Simulation summary

crystal & space group & case & theory & longest Ru–X distance (X = first-shell neighbor) [Å] & (V − V0)/V0 [%] \\
\hline
Ru₂As₂TeSe & P-1 & P = 4 GPa & DFT-HSE06 & 2.865 & -2.537 \\